Computed values

GFN1-xTB (tight binding) gives the neutral Va_Si defect (site 10 of 13) in Ge2Si13C (#8) (supercell size: 32 atoms) (remark: doubtful: a label or description may not fit the structure that was computed) an average DOS within approximately ±0.4 eV of the Fermi level of 0.288 states/eV per atom.
revTPSS gives the Fe_B defect in BN (#216) (on 1 of 27 sublattice sites) a cell spin magnetic moment of 1 μ_B and a maximum spin magnetic moment on a single atom of 0.828 μ_B.
HSE06 predicts that a (100) slab of Cd4HgO5 (cadmium mercury oxide) (#12) (t_film = 14.4 Å) (remark: doubtful: it includes the strain energy of another functional's geometry) has an E_surf of 1.35 J/m².
HSE06 gives In6Al3GaP10 (indium aluminum gallium phosphide) (#5) a density of 4.072 g/cm^3, a mean nearest-neighbour distance of 2.464 Å, a lattice constant a of 5.714 Å, a lattice constant b of 28.71 Å, a c-axis length of 5.714 Å and an angle β between the conventional lattice vectors a and c of 90.02 degrees.
r2SCAN+D3(BJ)-ATM gives a (100) slab of Na2CdTiO4 (sodium cadmium titanium oxide) (#82) (t_film = 12.7 Å) a theoretical VBM–CBM gap of 2.83 eV.
r2SCAN+D3(BJ)-ATM predicts that the neutral As_i defect in Sc2AsTe (#194) (supercell size: 32 atoms) (remark: doubtful: the average over energy may be far from the value at the Fermi level itself, and can even change the other way) has an average DOS within approximately ±0.4 eV of the Fermi level of 0.451 states/eV per atom.
r2SCAN+D3(BJ) predicts that the Ga_Zn defect (site 1 of 2) in Zn2In2S5 (zinc indium sulfide) (#160) (on 1 of 8 sublattice sites) has a substitutional energy of 1.54 eV.
GGA-PBEsol predicts that Rh6CuNiAl4 (I4/mmm) has a formation energy per atom of -0.70 eV per atom.
vdW-DF-C09 gives a sheet of AlIn2Se3 (P1) (2 layers) an ionization potential (IP) of 5.61 eV.
GGA-PBEsol gives the neutral Va_Si defect (site 2 of 2) in a sheet of SiAs2 (supercell of 48 atoms, under arsenic-rich conditions) an E_form of 1.93 eV.
r²SCAN gives a (11-20) slab of SrPt2Si (strontium platinum silicide) (#180) (t_film = 10.3 Å) an E_surf of 1.37 J/m².
vdW-DF2 predicts that the Cd_In defect (next to 1 Cl and 5 I) in In4ClI3 (#65) (on 1 of 16 sublattice sites) has a cell spin magnetic moment of 0.951 μ_B and a maximum spin magnetic moment on a single atom of 0.258 μ_B.
SevenNet-0 (machine-learned potential) predicts that CsCa2O6I (#146) has a bulk modulus K of 67 GPa.
HSE06 gives a (11-20) slab of In3AlO6 (indium aluminum oxide) (#187) (t_film = 3.4 Å) an ionization potential (IP) of 7.56 eV.
PBEsol+DMFT predicts that CaMo2O4 (calcium molybdenum oxide) (#74) has a largest long-lived d-shell local moment in the paramagnetic state of 1.687 μ_B and a highest instantaneous on-site magnetic moment of the d electrons of 2.197 μ_B.
HISS predicts that the (100) surface of FePd3Cu (Cmcm) (3.9 Å film) has a theoretical VBM–CBM gap of 0.00 eV.
GGA-PBEsol predicts that the neutral Va_Ru defect in Mg3Ru2Ga3 intermetallic (#189) (supercell size: 24 atoms) has an average DOS within approximately ±0.4 eV of the Fermi level of 0.449 states/eV per atom.
GGA-PBEsol gives a (010) film of CrRh2 (about 14 Å thick ({10-10} on the underlying hexagonal axes), with Ni for the outermost Rh) (remark: doubtful) a magnetic moment of 0.04 μB per atom.
HSE06 gives a neutral P vacancy (site 3 of 6) in Nb4AsP3 (Pm) (32-atom cell) a theoretical electronic gap between occupied and empty levels of 0.000 eV.
HSE06 predicts that Cd2ZnS3 (cadmium zinc sulfide) (#31) has a theoretical VBM–CBM gap of 2.31 eV.
GGA-PBEsol predicts that MnPbTeO6 (#149) (remark: not the ground state; doubtful) has a directionally averaged hole effective mass (harmonic mean) of 2.063 m₀.
GGA-PBEsol gives the neutral Mo_Ag defect in NbMo5PtAg intermetallic (#25) (supercell size: 32 atoms) an average DOS within approximately ±0.4 eV of the Fermi level of 0.914 states/eV per atom.
rVV10 predicts that LiTlCl4 (lithium thallium chloride) (#12) (remark: doubtful) has a directionally averaged hole effective mass (harmonic mean) of 1.242 m₀.
r²SCAN predicts that the neutral Hf_Ti defect (site 1 of 4) in HfTi9Ge6 (hafnium titanium germanide) (#149) (supercell size: 32 atoms) has a mean outward relaxation of the nearest neighbours around the defect of 0.015 Å and a maximum host-atom displacement Δr_max of 0.071 Å.